formula	functional	n-type Schottky barrier height [eV]	work of separation per unit area [J/m²]	Fermi level depth in the slab's bands [eV]	log10 of the p-type specific contact resistivity [Ω cm²]
type-B CoSi₂/Si interface with 1/3 ML P in plane 0 and a doping concentration of 1.95 × 10²⁰ cm⁻³	PBE	0.422	2.44	0.00	-8.83